{"formula": "polar orthorhombic (Pca21) ZrO2 with Nd on 6.25% of the cation sites and compensating vacancies on 1.56% of the O sites", "case": "(001) film at +2% biaxial strain, one quasi-random Zr30Nd2O63 cell", "xc": "r²SCAN+rVV10", "remark": "not checked against measurements", "lattice constant a [Å]": 5.401, "lattice constant b [Å]": 5.185, "lattice constant c [Å]": 5.062}
{"formula": "InMe3 adsorbed on fluorinated bixbyite In2O3(111), with 3.4 bridging F per nm²", "case": "coverage 0.56 per nm², intact", "xc": "ωB97M-V//r²SCAN+rVV10", "remark": "not checked against measurements; partly dissociated, with a bond stretched by over 18%; at best metastable, as a reacted form is lower in r2SCAN+rVV10; a bond of the surface opens", "adsorption energy (negative if bound) [eV]": -1.20}
{"formula": "an isolated pair of neutral Mg and Te atoms", "case": "lowest electronic state found, head-on collision, by centre-of-mass energy", "xc": "scalar-relativistic CCSD(T)", "remark": "not checked against measurements", "distance of closest approach (at 1 eV) [Å]": 1.954, "distance of closest approach (at 3 eV) [Å]": 1.832, "distance of closest approach (at 10 eV) [Å]": 1.601, "distance of closest approach (at 30 eV) [Å]": 1.317, "distance of closest approach (at 100 eV) [Å]": 1.014, "distance of closest approach (at 300 eV) [Å]": 0.778}
{"formula": "diamond-cubic Ge", "sg": "Fd-3m", "case": "Fe on Ge's site, with the pure elements as reservoirs", "xc": "r²SCAN with HSE06 band edges", "remark": "an unsure finite-size correction; not checked against measurements", "formation energy with Fermi level in mid gap [eV]": 1.91, "most stable charge with Fermi level in mid gap [e]": -1}